First-principles data

bare Co(0001) versus amorphous SiO2 with 4.1 OH per nm², initial uptake of MoCl5 after the inhibitor (dimethylamino)trimethylsilane (100 Pa; a layer with a one-molecule gap in each cell wherever it stays), precursor at 10 Pa; transition-state theory on r2SCAN+rVV10 (no better than guessing on published processes) (remark: this method missed its lab check on sticking probabilities; first steps on ideal surfaces, not a film's selectivity; one patch of a glass that a learned potential made; the slab has a lower form; this approach missed its lab check on selectivity; uptake on Co(0001) is rough); log10 of the relative uptake rate on Co(0001) versus SiO2 at 250 °C: 6.2
process 1/2 Nb2Br10 (solid) → NbBr5 (gas), crystal of discrete molecules packed in P-1, 1 f.u. in the primitive cell; rev-vdW-DF2 (remark: this method missed its lab check on differences between like compounds; this functional's sublimation energies depend on the pseudopotentials); magnitude of the static lattice energy (vibrations neglected): 104.8 kJ/mol; molar enthalpy of sublimation at T = 298 K: 100.0 kJ/mol